When AsBiRu(010) surface (P2$_{1}$/c) (6.4 Å thin film) is calculated with SG4, the electronic density of states near the Fermi level (within about 0.2 eV) is 0.630 states/eV per atom.

We ran r2SCAN+SOC on La$_{2}$Sr(10-10) surface (P-3m1) (6.6 Å thin film) and found that its calculated band gap E$_{g}$ is 0.00 eV.

When BaGeInPd$_{2}$(100) surface (P4/nmm) (9.0 Å thin film) is calculated with r2SCAN+D3(BJ)-ATM, the workfunction is 3.32 eV.

When the (001) surface of SrHN (Cmcm) (10.8 Å film) is calculated with HISS, the calculated band gap E$_{g}$ is 2.61 eV.

When Al$_{2}$CoRu$_{2}$ (I4/mmm) is calculated with HSE06, the electronic density of states near the Fermi level (within about 0.2 eV) is 0.139 states/eV per atom, the electron spin polarization in an energy window around E$_{F}$ is 83.53 % and the largest atomic spin magnetic moment is 2.454 μ_B.

When the neutral Se vacancy (3-fold site) in Sb$_{3}$Se$_{4}$ (R-3m) (49-atom cell, Se-rich growth conditions) is calculated with r2SCAN+D3(BJ), the energy of formation is 1.01 eV.

When C$_{4}$HfMoZr$_{2}$(11-20) surface (R3m) (6.5 Å thin film) is calculated with HSE06, the electronic density of states near the Fermi level (within about 0.2 eV) is 0.258 states/eV per atom.

When In$_{2}$Te(010) surface (C2/m) (10.9 Å thin film) is calculated with PBEsol, the γ$_{surf}$ is 0.35 J/m2.

We ran PET-OMat-S+D3(BJ) (machine-learned potential) on a Sb atom occupying a Te lattice site in SSe$_{2}$Sn$_{2}$Te (C2/m) (substituted fraction x = 1/4) and found that its substitutional energy is 0.86 eV.

We ran r2SCAN+D3(BJ)-ATM on Sn substituting for As (site 2 of 5) in In4Al3P2As5 (P1) (1 in 10) and found that its calculated widest gap in the density of states around E$_{F}$ is 0.522 eV and its calculated E$_{LUMO}$ − E$_{HOMO}$ is 0.000 eV.

When CsNaSb (I4/mmm) is calculated with PBEsol, the electronic density of states near the Fermi level (within about 0.4 eV) is 0.255 states/eV per atom.

We ran r2SCAN+D3(BJ) on a two-dimensional crystal of Nb$_{2}$NiS$_{4}$Se$_{2}$ (C2/m) (2 ML) and found that its workfunction is 5.47 eV.

We ran rev-vdW-DF2 on Cu$_{4}$Si(110) surface (I4/m) (4.0 Å thin film) (remark: doubtful: it includes the strain energy of another functional's geometry) and found that its γ$_{surf}$ is 1.85 J/m2.

When a neutral Mn vacancy (site 1 of 2) in MgMn2SnO6 (R3) (40-atom cell) is calculated with r2SCAN+rVV10, the total magnetic moment per cell is 25 μ_B and the largest atomic spin magnetic moment is 3.925 μ_B.

We ran BEEF-vdW on CoPdSi(100) surface (P4/nmm) (3.5 Å thin film) (remark: doubtful: it includes the strain energy of another functional's geometry) and found that its γ$_{surf}$ is 1.94 J/m2.

When the (010) surface of CrMnSb2O8 (Cmmm) (9.9 Å film) is calculated with HSE06 (remark: not the ground state; doubtful: it includes the strain energy of another functional's geometry), the γ$_{surf}$ is 0.52 J/m2.